Computed values

Crystal	Symmetry	Theory	Remark	Result
tetragonal Al2NP	P-4m2	vdW-DF3-opt2	doubtful	hole effective mass (harmonic mean over directions) 0.488 m₀
monoclinic KNa2TlBrCl3	Pm	TASK	-	hole effective mass (harmonic mean over directions) 1.489 m₀
SrZnOTe	P63mc	PBEsol	-	hole effective mass (harmonic mean over directions) 0.305 m₀; G_VRH 25.37 GPa; E_VRH 65.33 GPa; C11 100.2 GPa; C12 47.13 GPa
monoclinic Mg2CdI6	C2/m	LDA	doubtful	hole effective mass (harmonic mean over directions) 0.857 m₀
monoclinic Li2HgSnSeTe3	Cm	PBEsol	-	hole effective mass (harmonic mean over directions) 0.253 m₀; G_VRH 10.26 GPa; E_VRH 27.50 GPa; Poisson's ratio (Voigt–Reuss–Hill average) 0.340; polycrystalline longitudinal sound velocity 2.782 km s⁻¹
SrCaOTe	P63mc	r2SCAN	-	hole effective mass (harmonic mean over directions) 0.752 m₀
tetragonal CsAgC2	P4/mmm	rev-vdW-DF2	doubtful	hole effective mass (harmonic mean over directions) 0.926 m₀
Mg2Cd2Te3S	Cm	HSE06	-	hole effective mass (harmonic mean over directions) 0.382 m₀; G_VRH 15.42 GPa; E_VRH 41.19 GPa; highest zone-center phonon frequency of the computed cell 328.5 cm-1; energy of mixing ΔE_mix (reference states: MgCdS2 and MgCdTe2, both in space group Cm) 12.44 meV atom⁻¹; Poisson's ratio (Voigt–Reuss–Hill average) 0.336
monoclinic Ra3Sr3SO5	Cm	r2SCAN	doubtful	hole effective mass (harmonic mean over directions) 1.520 m₀
trigonal NaGeP	P3m1	r2SCAN	-	hole effective mass (harmonic mean over directions) 0.466 m₀
orthorhombic SrCuH3	Cmc21	mBEEF	-	hole effective mass (harmonic mean over directions) 0.558 m₀
monoclinic MgSnF6	C2/m	PBEsol	doubtful	hole effective mass (harmonic mean over directions) 3.514 m₀
trigonal Lu2Tl2SSe3	P3m1	LDA	-	hole effective mass (harmonic mean over directions) 0.265 m₀
FrBa2F5	I4/mmm	r2SCAN	doubtful	hole effective mass (harmonic mean over directions) 3.948 m₀
rhombohedral Ga4Al3As7	R3m	PBEsol	-	hole effective mass (harmonic mean over directions) 0.141 m₀; G_VRH 41.61 GPa; E_VRH 104.3 GPa; Poisson's ratio (Voigt–Reuss–Hill average) 0.254; empirically estimated Vickers hardness 6.283 GPa
monoclinic LuBiO4	C2/c	LDA	-	hole effective mass (harmonic mean over directions) 3.036 m₀
rhombohedral Cd3MgS2Se2	R3m	r2SCAN	-	hole effective mass (harmonic mean over directions) 0.411 m₀
trigonal BaSnSeO6	P312	MVS	doubtful	hole effective mass (harmonic mean over directions) 6.597 m₀
tetragonal GaAl2BN4	I-4	SOGGA	-	hole effective mass (harmonic mean over directions) 0.608 m₀; G_VRH 142.6 GPa; E_VRH 355.5 GPa; C11 358.1 GPa; C12 165.8 GPa
cubic B4As3P	P-43m	r2SCAN	-	hole effective mass (harmonic mean over directions) 0.237 m₀; G_VRH 145.2 GPa; E_VRH 328.9 GPa; highest zone-center phonon frequency of the computed cell 758.5 cm-1; energy of mixing ΔE_mix (reference states: BP and BAs, both in space group F-43m) 11.50 meV atom⁻¹; Poisson's ratio (Voigt–Reuss–Hill average) 0.133
Sr2ThS4	Cmmm	r2SCAN	doubtful	hole effective mass (harmonic mean over directions) 1.556 m₀
tetragonal BaSrBiF	P4/nmm	PBEsol	-	hole effective mass (harmonic mean over directions) 0.562 m₀; G_VRH 12.47 GPa; E_VRH 32.72 GPa; C11 44.07 GPa; C12 20.83 GPa
HfZr3O8	P1	LDA	doubtful	hole effective mass (harmonic mean over directions) 2.611 m₀
chalcopyrite LiGaTe2	I-42d	PBEsol	-	hole effective mass (harmonic mean over directions) 0.332 m₀; G_VRH 12.40 GPa; E_VRH 32.63 GPa; C11 40.68 GPa; C12 20.07 GPa; C13 25.89 GPa